Calculated properties

When a (11-20)-oriented surface of ordered PbS0.5Se0.5 [No. 166] (6.5 Å thick film) is calculated with SevenNet-0 (machine-learned potential), the surface energy γ is 0.4 J m-2.

We ran DFT (PBE) on a (11-20)-oriented surface of Zr2CN [No. 166] (6.6 Å thick film) and found that its surface energy γ is 2.9 J m-2.

When a (100)-oriented surface of C54 TiGe2 (6.3 Å thick film) is calculated with optB88-vdW (remark: doubtful: it includes the strain energy of another functional's geometry), the surface energy γ is 1.5 J m-2.

We ran DFT (PBEsol) on a (11-20)-oriented surface of ordered Ga0.5Al0.5N [No. 156] (7.9 Å thick film) and found that its surface energy γ is 2.1 J m-2.

When a (110)-oriented surface of CuAu-type NaBi (12.2 Å thick film) is calculated with DFT (PBE), the surface energy γ is 0.3 J m-2.

We ran DFT (PBE) on a (110)-oriented surface of chalcopyrite MgSnAs2 (4.3 Å thick film) and found that its surface energy γ is 0.5 J m-2.

When a (10-10)-oriented surface of Pd3PtTe4 [No. 164] (10.8 Å thick film) is calculated with DFT (PBE) (remark: doubtful: it includes the strain energy of another functional's geometry), the surface energy γ is 0.4 J m-2.

When a (11-20)-oriented surface of InBP2 [No. 160] (3.7 Å thick film) is calculated with DFT (PBE), the surface energy γ is 0.1 J m-2.

We ran r2SCAN+rVV10 on the (110) surface of KRbAu2 [Fm-3m] (11.6 Å film) (remark: doubtful: it includes the strain energy of another functional's geometry) and found that its surface energy γ is 0.3 J m-2.

We ran DFT (r2SCAN) on the (001) surface of FeB-type TiSi [Pnma] (5.0 Å film) and found that its surface energy γ is 2.5 J m-2.

When a (11-20)-oriented surface of BaCd2CTe [No. 156] (4.4 Å thick film) is calculated with PET-MAD-S 1.6 (machine-learned potential), the surface energy γ is 0.4 J m-2.

When a (0001)-oriented surface of Rh3Si2 [No. 164] (20.2 Å thick film) is calculated with revPBE (remark: doubtful: it includes the strain energy of another functional's geometry), the surface energy γ is 1.6 J m-2.

We ran DFT (PBE) on a (110)-oriented surface of cubic CsI (9.9 Å thick film) and found that its surface energy γ is 0.1 J m-2.

When a (0001)-oriented surface of Fe4Co [No. 166] (12.3 Å thick film) is calculated with DFT (PBEsol) (remark: doubtful: it includes the strain energy of another functional's geometry), the surface energy γ is 3.2 J m-2.

When a (111)-oriented surface of L12 Pd3Fe (6.6 Å thick film) is calculated with SevenNet-l3i5 (machine-learned potential), the surface energy γ is 1.3 J m-2.

We ran rigid-ion Morse (force field) on a (100)-oriented surface of ordered Mg0.5Zn0.5O [No. 12] (6.4 Å thick film) and found that its surface energy γ is 1.1 J m-2.

We ran PET-OMat-S (machine-learned potential) on the (001) surface of HfTa2Ge2Si4 [C222] (20.1 Å film) and found that its surface energy γ is 2.1 J m-2.

When the (110) surface of Li2PtSb [F-43m] (18.0 Å film) is calculated with DFT (PBE), the surface energy γ is 0.6 J m-2.

We ran PW91 on the (010) surface of BaPSe3 [P21/c] (16.3 Å film) (remark: doubtful: it includes the strain energy of another functional's geometry) and found that its surface energy γ is 0.4 J m-2.

We ran DFT-LDA on the (100) surface of CaPd2As2 [I4/mmm] (6.4 Å film) (remark: doubtful: it includes the strain energy of another functional's geometry) and found that its surface energy γ is 1.0 J m-2.

When a (110)-oriented surface of ZrTaSi4 [No. 22] (8.5 Å thick film) is calculated with DFT (PBE) (remark: doubtful: it includes the strain energy of another functional's geometry), the surface energy γ is 2.3 J m-2.

When a (100)-oriented surface of orthorhombic MgGeN2 (11.0 Å thick film) is calculated with r2SCAN+D3(BJ)-ATM, the surface energy γ is 2.0 J m-2.

In experiments on the (110) surface of GaP (F-43m), the surface energy is 0.94 J/m² ((110) face, fracture energy, fracture experiments). We ran PET-MAD-S 1.6 (machine-learned potential) on a (110)-oriented surface of GaP (11.7 Å thick film) and found that its surface energy γ is 0.9 J m-2.

We ran r2SCAN+D4 on the (001) surface of Ga2Al2SiO8 [C2/m] (14.9 Å film) and found that its surface energy γ is 1.9 J m-2.

When a (010)-oriented surface of NbMnP [No. 62] (7.1 Å thick film) is calculated with RPBE (remark: doubtful: it includes the strain energy of another functional's geometry), the surface energy γ is 2.2 J m-2.

We ran PET-OMAD-S (machine-learned potential) on a (010)-oriented surface of PtPdSi2 [No. 26] (12.1 Å thick film) and found that its surface energy γ is 2.1 J m-2.

We ran DFT (PBEsol) on a (010)-oriented surface of FeNiB2 [No. 38] (4.3 Å thick film) and found that its surface energy γ is 3.4 J m-2.

Experimentally, SiO2 (quartz, P3121) has a mean surface energy of 0.78 J/m² (powder). When a (0001)-oriented surface of quartz (SiO2) [No. 154] (9.2 Å thick film) is calculated with DFT (PBEsol) (remark: doubtful: it includes the strain energy of another functional's geometry), the surface energy γ is 2.3 J m-2.

We ran DFT (PBEsol) on a (010)-oriented surface of ordered W0.5Mo0.5 [No. 65] (6.7 Å thick film) (remark: doubtful: it includes the strain energy of another functional's geometry) and found that its surface energy γ is 3.6 J m-2.

When the (110) surface of HfTi2 [C2/m] (11.5 Å film) is calculated with DFT (PBE) (remark: doubtful: it includes the strain energy of another functional's geometry), the surface energy γ is 1.9 J m-2.

When a (10-10)-oriented surface of ZrN [No. 194] (11.0 Å thick film) is calculated with DFT (PBEsol), the surface energy γ is 1.8 J m-2.

We ran DFT (PBE) on the (010) surface of Zn2SSe [Pmc21] (6.8 Å film) and found that its surface energy γ is 0.3 J m-2.